We ran PET-OMat-S (machine-learned potential) on a neutral W-on-Nb antisite (site 2 of 3) in Nb5W3 (P4/mmm) (32-atom cell, Nb-rich) and found that its E_f is -0.09 eV.
When a neutral Zn-on-Ni antisite in Zr3PtNi2Zn3 (P31m) (27-atom cell, from the pure elements) is calculated with HSE06 hybrid DFT (remark: doubtful: it includes the strain energy of another functional's geometry), the E_f is 0.47 eV.
We ran DFT (PBEsol) on a neutral calcium self-interstitial (Ca(i)) in CaThI6 (R-3) (pure-element reservoirs, 32-atom supercell) and found that its E_f is -0.50 eV.
When a neutral oxygen vacancy (V(O)) in ThOHCl (R-3m) (pure-element reservoirs, 32-atom supercell) is calculated with HSE06+D3(BJ) (remark: doubtful: it includes the strain energy of another functional's geometry), the E_f is 6.32 eV.
When a neutral iridium-on-ruthenium antisite defect (Ir(Ru)) (site 1 of 2) in Ru2IrCuAl4 (P4/mmm) (pure-element reservoirs, 32-atom supercell) is calculated with r2SCAN+rVV10, the E_f is -0.78 eV.
We ran PET-MAD-S 1.6 (machine-learned potential) on a neutral cadmium vacancy (V(Cd)) (site 1 of 3) in Rb2Cd5As4 (Cmcm) (pure-element reservoirs, 44-atom supercell) and found that its E_f is 1.39 eV.
We ran r2SCAN meta-GGA on a neutral O vacancy (site 2 of 8) in Mg4CdZn3O8 (P3m1) (48-atom cell, from the pure elements) and found that its E_f is 5.07 eV.
When a neutral antimony self-interstitial (Sb(i)) in Ga6PSb5 (P3m1) (pure-element reservoirs, 36-atom supercell) is calculated with SevenNet-0 (machine-learned potential), the E_f is 1.31 eV.
When a neutral tin vacancy (V(Sn)) (next to 12 Cu and 4 Sn) in ScCu8Sn3 (P3m1) (pure-element reservoirs, 36-atom supercell) is calculated with MS-PBEl (remark: doubtful: it includes the strain energy of another functional's geometry), the E_f is 0.13 eV.
We ran PET-OMat-S (machine-learned potential) on a neutral hydrogen interstitial (H(i)) in TiPtCuAl (F-43m) (pure-element reservoirs, 32-atom supercell) and found that its E_f is 0.66 eV.
We ran DFT (PBEsol) on a neutral Ag vacancy (site 1 of 2) in Ag2PbSnCl6 (R3) (30-atom cell, from the pure elements) and found that its E_f is 0.50 eV.
We ran r2SCAN+SOC on a neutral bismuth-on-scandium antisite defect (Bi(Sc)) in Sc2Sn3Bi (I41/amd) (pure-element reservoirs, 24-atom supercell) (remark: doubtful: it includes the strain energy of another functional's geometry) and found that its E_f is 2.93 eV.
When a neutral ruthenium-on-tin antisite defect (Ru(Sn)) in ZrRu2Sn (Fm-3m) (pure-element reservoirs, 32-atom supercell) is calculated with rev-vdW-DF2 (remark: doubtful: it includes the strain energy of another functional's geometry), the E_f is 3.09 eV.
We ran DFT-LDA on a neutral selenium vacancy (V(Se)) (site 2 of 2) in NbSe2ICl (P-1) (pure-element reservoirs, 30-atom supercell) (remark: doubtful: it includes the strain energy of another functional's geometry) and found that its E_f is 0.77 eV.
When a neutral silicon vacancy (V(Si)) (site 3 of 8) in Si2CGe (Cm) (pure-element reservoirs, 48-atom supercell) is calculated with DFT (PBEsol), the E_f is -2.62 eV.
When a neutral carbon vacancy (Vac(C)) (next to 6 Nb) in VNbCSn (P-3m1) (pure-element reservoirs, 32-atom supercell) is calculated with AM05 (remark: doubtful: it includes the strain energy of another functional's geometry), the E_f is 1.98 eV.
When a neutral platinum self-interstitial (Pt(i)) in Sr6RhPt (P-31c) (pure-element reservoirs, 32-atom supercell) is calculated with r2SCAN+SOC (remark: doubtful: it includes the strain energy of another functional's geometry), the E_f is -1.33 eV.
When a neutral carbon vacancy (V(C)) in Sc8C3NS3 (R-3m) (pure-element reservoirs, 30-atom supercell) is calculated with DFT (PBEsol), the E_f is 1.73 eV.
We ran DFT (PBEsol) on a neutral gold self-interstitial (Au(i)) in Au2Ni3Sn2 (R-3m) (pure-element reservoirs, 28-atom supercell) and found that its E_f is 1.19 eV.
We ran MACE-MPA-0 (machine-learned potential) on a neutral phosphorus vacancy (V(P)) (site 6 of 6) in InGaAl4P6 (P3m1) (pure-element reservoirs, 36-atom supercell) and found that its E_f is 2.87 eV.
When a neutral magnesium vacancy (V(Mg)) in MgPtAs (F-43m) (pure-element reservoirs, 48-atom supercell) is calculated with r2SCAN meta-GGA (remark: doubtful), the E_f is 1.25 eV.
When a neutral chlorine vacancy (V(Cl)) (site 4 of 5) in Li4CuCl5 (R3m) (pure-element reservoirs, 40-atom supercell) is calculated with HSE06 hybrid DFT (remark: doubtful: it includes the strain energy of another functional's geometry), the E_f is 4.84 eV.
We ran LAK on a neutral aluminum-on-ruthenium antisite defect (Al(Ru)) (next to 6 Al and 2 Ti) in TiRu6Al5 (I4/mmm) (pure-element reservoirs, 24-atom supercell) (remark: doubtful: it includes the strain energy of another functional's geometry) and found that its E_f is -0.05 eV.
We ran r2SCAN+rVV10 on a neutral platinum-on-silicon antisite defect (Pt(Si)) (site 1 of 3) in Y2CrPt3Si4 (P-4m2) (pure-element reservoirs, 30-atom supercell) and found that its E_f is 1.00 eV.
When a neutral Ni-on-Ir antisite in IrRh2NiAl4 (R-3m) (32-atom cell, from the pure elements) is calculated with r2SCAN meta-GGA, the E_f is 0.88 eV.
We ran DFT (PBEsol) on a neutral gold vacancy (V(Au)) (next to 3 Ca, 1 Ga and 5 Mg) in Ca2Mg3Au2Ga (Cm) (pure-element reservoirs, 48-atom supercell) and found that its E_f is 2.10 eV.
We ran r2SCAN meta-GGA on a neutral nitrogen-on-carbon antisite defect (N(C)) (next to 3 Ti and 3 W) in Ti4WC4N (R-3m) (pure-element reservoirs, 40-atom supercell) and found that its E_f is -1.33 eV.
When a neutral platinum-on-aluminum antisite defect (Pt(Al)) in HfPtAl (P31m) (pure-element reservoirs, 27-atom supercell) is calculated with DFT (PBEsol), the E_f is -0.24 eV.
We ran r2SCAN+SOC on a neutral titanium vacancy (V(Ti)) (site 1 of 3) in ordered Hf0.625Ti0.375C (P1) (pure-element reservoirs, 48-atom supercell) (remark: doubtful: it includes the strain energy of another functional's geometry) and found that its E_f is 9.59 eV.
When a neutral ruthenium vacancy (V(Ru)) in RuPt2CuAl2 (P-4m2) (pure-element reservoirs, 24-atom supercell) is calculated with DFT (PBEsol), the E_f is 0.26 eV.
We ran HSE06 hybrid DFT on a neutral Rh-on-Ti antisite in TiRh2Si (I4/mmm) (32-atom cell, from the pure elements) (remark: doubtful: it includes the strain energy of another functional's geometry) and found that its E_f is 1.87 eV.
When a neutral indium self-interstitial (In(i)) in Pt8In2P (P4/mmm) (pure-element reservoirs, 33-atom supercell) is calculated with DFT (PBEsol), the E_f is 2.81 eV.